At the r2SCAN+rVV10 level, Cr2RuS5 [Pmn21] shows a density of 4.71 g/cm3, a cohesive energy of 4.56 eV/atom and a total DOS at the Fermi energy of 0.032 per eV per atom.

At the r2SCAN+rVV10 level, Ga₂Ge₂O₁₂C₂ [C2] shows a density of 3.54 g/cm3, a decomposition energy ΔE_d (compound minus competing phases) of 191 meV/atom and a cohesive energy of 5.05 eV/atom.

At the r²SCAN level, Mn₃Cr₃C [Fd-3m] shows a density of 6.62 g/cm3, a decomposition energy ΔE_d (compound minus competing phases) of 169 meV/atom, a cohesive energy of 3.84 eV/atom and a total DOS at the Fermi energy of 0.30 per eV per atom.

According to r²SCAN, Be₄Ba₄Si₁₉ [I-43m] has a density of 3.55 g/cm3, a decomposition energy ΔE_d (compound minus competing phases) of 27 meV/atom and a cohesive energy of 4.34 eV/atom.

At the r2SCAN+rVV10 level, ZnAg₂Sb [P4/nmm] shows a density of 8.70 g/cm3, a decomposition energy ΔE_d (compound minus competing phases) of 37 meV/atom, a cohesive energy of 2.70 eV/atom and a total DOS at the Fermi energy of 0.29 per eV per atom.

According to r²SCAN, V₂AcLi₂O₆ [P4/mmm] has a density of 6.07 g/cm3, a decomposition energy ΔE_d (compound minus competing phases) of 88 meV/atom, a cohesive energy of 5.81 eV/atom and a total DOS at the Fermi energy of 0.29 per eV per atom.

According to r²SCAN, Ca₄SrSi₂ [I-4m2] has a density of 2.09 g/cm3, a decomposition energy ΔE_d (compound minus competing phases) of 20 meV/atom, a cohesive energy of 3.23 eV/atom and a total DOS at the Fermi energy of 0.13 per eV per atom.

At the r²SCAN level, SrGePN₃ [Ama2] shows a density of 4.70 g/cm3, a decomposition energy ΔE_d (compound minus competing phases) of 207 meV/atom and a cohesive energy of 4.58 eV/atom.

According to r2SCAN+rVV10, Zr₂PON [P-3m1] has a density of 5.57 g/cm3, a decomposition energy ΔE_d (compound minus competing phases) of 37 meV/atom and a cohesive energy of 6.88 eV/atom.

According to r²SCAN, ZrCa₃O₅ [Pmc2₁] (spin-unpolarized) has a density of 3.96 g/cm3 and a cohesive energy of 6.30 eV/atom.

At the r2SCAN+rVV10 level, Mo₂SnO₅ [Pmmm] shows a density of 6.65 g/cm3, a decomposition energy ΔE_d (compound minus competing phases) of 294 meV/atom, a cohesive energy of 5.40 eV/atom and a total DOS at the Fermi energy of 0.26 per eV per atom.

According to r2SCAN+U+rVV10, BaNi₂Fe₈O₁₉Te₂ [R3] has a density of 5.24 g/cm3 and a decomposition energy ΔE_d (compound minus competing phases) of 55 meV/atom.

At the r²SCAN level, GaCu₅O₄ [P4/mmm] shows a density of 6.79 g/cm3, a decomposition energy ΔE_d (compound minus competing phases) of 313 meV/atom, a cohesive energy of 3.97 eV/atom and a total DOS at the Fermi energy of 0.31 per eV per atom.

According to r2SCAN+U, Ni₂SiO₅ [P-1] has a density of 4.51 g/cm3, a decomposition energy ΔE_d (compound minus competing phases) of 129 meV/atom and a total DOS at the Fermi energy of 0.05 per eV per atom.

According to r²SCAN, MnSc₃C₄ [Immm] has a density of 4.33 g/cm3, a decomposition energy ΔE_d (compound minus competing phases) of -32 meV/atom, a cohesive energy of 6.27 eV/atom and a total DOS at the Fermi energy of 0.25 per eV per atom.

At the r2SCAN+rVV10 level, K₃SbTe₄ [I-43m] shows a density of 4.14 g/cm3 and a cohesive energy of 2.76 eV/atom.

At the r²SCAN level, NbHf₂Li₂N₅ [P-1] (spin-unpolarized) shows a density of 8.09 g/cm3 and a cohesive energy of 6.15 eV/atom.

According to r²SCAN, Cs2NiBi2 [Cmcm] (no spin) has a density of 5.83 g/cm3, a cohesive energy of 2.32 eV/atom and a total DOS at the Fermi energy of 0.887 per eV per atom.

According to GGA-PBEsol, Pd₃CoS₄ [P4₂/m] has a density of 6.54 g/cm3, a decomposition energy ΔE_d (compound minus competing phases) of 126 meV/atom and a total DOS at the Fermi energy of 0.61 per eV per atom.

At the r²SCAN level, ordered Ga₀.₅Al₁.₅O₃ [I4₁/amd] shows a density of 4.40 g/cm3, a decomposition energy ΔE_d (compound minus competing phases) of -2 meV/atom and a cohesive energy of 6.07 eV/atom.

At the r2SCAN+rVV10 level, BaGe₂ [P-3m1] shows a density of 5.69 g/cm3, a cohesive energy of 4.08 eV/atom and a total DOS at the Fermi energy of 0.105 per eV per atom. When BaGe2 (orthorhombic BaSi2 type, Pnma) is measured, the density is 5.14 g/cm³.

According to r2SCAN+rVV10, WSc₂Te₅ [P6₃/mmc] has a density of 6.82 g/cm3, a decomposition energy ΔE_d (compound minus competing phases) of 163 meV/atom, a cohesive energy of 4.45 eV/atom and a total DOS at the Fermi energy of 0.06 per eV per atom.

At the r2SCAN+U level, Na₂V₂PO₈SF₃ [P4₂/m] shows a density of 3.01 g/cm3.

According to r2SCAN+rVV10, Mg₃SiPN₅ [P2₁] has a density of 3.13 g/cm3, a decomposition energy ΔE_d (compound minus competing phases) of 34 meV/atom and a cohesive energy of 5.02 eV/atom.